Simulation summary

ωB97X-D3(BJ) run on an intermediate of the gas-phase ligand exchange Rh(acac)(cod) + Al(CH3)3 → Rh(CH3)(cod) + Al(acac)(CH3)2, singlet, with both the old and the new bonds; acac: acetylacetonate, cod: 1,5-cyclooctadiene finished: Rh-O distance (bond that the reaction breaks) = 2.09 Å, Rh-O Mayer bond order (bond that the reaction breaks) = 0.28, Al-C distance (bond that the reaction breaks) = 2.26 Å, Al-C Mayer bond order (bond that the reaction breaks) = 0.42, Rh-C distance (bond that the reaction forms) = 2.13 Å, Rh-C Mayer bond order (bond that the reaction forms) = 0.72